Computed values

## N diffusion along the coincidence interface of Ru(0001) with Ta-terminated WC-type TaN(0001), 16:13 coincidence cell, rotation angle 13.9°, TaN strained by 2.2% and 2.2%
r2SCAN results
remark: this method missed its lab check; an idealized interface
energy of N in the substitutional position above its ground-state configuration there: 2.30 eV
interstitial nitrogen energy relative to the most stable nitrogen state there: 0.00 eV